ordered LiIn$_{0.5}$Ga$_{0.5}$S$_2$ (I$\bar{4}$)
functional: PBEsol
elastic constant C13: 38.13 GPa
elastic constant C33: 60.93 GPa
elastic constant C44: 28.73 GPa
Poisson's ratio (Hill average): 0.310
longitudinal speed of sound in a polycrystal: 4.587 km/s
transverse speed of sound in a polycrystal: 2.406 km/s

As1 Br3 Ca3 (Pm$\bar{3}$m)
functional: MS0
energy of formation: -1.97 eV/atom

AgSbAs2 (I-42d)
functional: vdW-DF3-opt1
calculated band gap: 0.00 eV

rhombohedral KNbO$_3$ (R3m)
functional: PBEsol
mean electron mass: 0.76 m_e

Ge4RuP4 (P1), -1.5% biaxial strain in the (001) plane
functional: r²SCAN
energy relative to the unstrained cell: 6.067 meV/atom
mean in-plane stress, positive in tension: -3.650 GPa

ordered Ta$_{1.5}$Nb$_{0.5}$W (P4/mmm)
functional: r²SCAN
volume: 17.2 Å³/atom

La6 Mn1 N2 Zn1 (I4/mmm), biaxial ε$_∥$ = -1.2%, (110) plane
functional: r²SCAN
remark: doubtful
energy relative to the unstrained cell: 1.887 meV/atom
mean in-plane stress, positive in tension: -1.016 GPa

C1 Zr3 (Immm)
functional: HSE06
density of states within about 0.2 eV of the Fermi level: 0.640 states/eV per atom
mean Fermi velocity: 3.638 10⁵ m/s

LaZnSi (P-6m2), +3% biaxial strain in the (0001) plane, other dimensions held
functional: LDA
density of states within about 0.2 eV of the Fermi level: 0.789 states/eV per atom
mean Fermi velocity: 3.030 10⁵ m/s
energy relative to the unstrained cell: 25.75 meV/atom
mean in-plane stress, positive in tension: 6.105 GPa

ordered Mg$_{0.75}$Hg$_{0.25}$S$_{0.75}$Te$_{0.25}$ (Pmm2)
functional: LDA
energy of formation: -1.10 eV/atom

Mg2Pb3S3Se2 (R-3m)
functional: MACE-MPA-0 (machine-learned potential)
lowest optical phonon at the zone centre (negative if imaginary): 27.26 cm⁻¹

ordered MgS$_{0.25}$Se$_{0.75}$ (Amm2)
functional: r²SCAN+rVV10
energy of formation: -1.50 eV/atom

ordered Hf$_{0.5}$Zr$_{0.5}$STe (Cm), biaxial ε$_∥$ = +1%, (100) plane
functional: r²SCAN+D3(BJ)
longest distance from S to its first shell of neighbours: 2.571 Å
strain normal to the (100) plane: -0.498 %

ordered CaSe$_{0.8}$Te$_{0.2}$ (I4/m)
functional: r²SCAN+rVV10
hole mass (harmonic mean over directions): 0.412 m_e

O1 Sb1 Ta1 Y1 (P4/nmm)
functional: HSE06
volume: 19.5 Å³/atom

Cs3RbN6Br2 (P4), on the lattice of Cs3RbN6I2
functional: PBEsol
calculated band gap: 3.88 eV